HSE12s run on niobium ruthenium silicide NbRuSi2 [P4/nmm] (remark: without LO-TO splitting) finished: highest phonon wavenumber at q = 0 (without LO–TO splitting) = 404 1/cm